First-principles data

| Formula | System | Theory | Conduction band minimum below the vacuum level [eV] |
|---|---|---|---|
| ordered In$_{0.75}$Ga$_{0.25}$Te | two-dimensional structure, biaxial strain ε$_∥$ = +4.5% | BLYP | 4.33 |